First-principles data

Within r2SCAN+rVV10, the orthorhombic Ba₃PtO (001) surface in No. 62 is found to have a surface energy of 0.6 J/m2.
Within r2SCAN+rVV10, the (111) surface of Pd3Pb in Pm-3m is found to have a surface energy of 1.4 J/m2.
The (001) surface of CsCaAl4Ge4 in P4/mmm was studied in GGA-PBE, where its surface energy equals 0.2 J/m2.
Within r²SCAN, the (001) surface of γ-Ga in Cmcm is found to have a surface energy of 0.5 J/m2. Experimentally, Ga (Cmce) has a mean surface energy of 0.767 J/m² (283 to 293 K).
Within r²SCAN, the trigonal PdPtCu (0001) surface in No. 156 is found to have a surface energy of 1.3 J/m2.
the trigonal YHf₂W₆ (0001) surface in No. 164 was studied in GGA-PBE, where its surface energy equals 2.2 J/m2.
Within r²SCAN, the hexagonal CsNb₂S₄ (0001) surface in No. 187 (another cut) is found to have a surface energy of 0.6 J/m2.
the CsCl-type thallium bromide (111) surface in No. 221 was studied in r2SCAN+rVV10, where its surface energy equals 0.3 J/m2.